Computed values

Calculations on a 2D sheet of MoSTe (-1% uniaxial strain along a shortest lattice vector) with HSE06@PBE (remark: doubtful) yield an E_vac − E_VBM of 6.05 eV.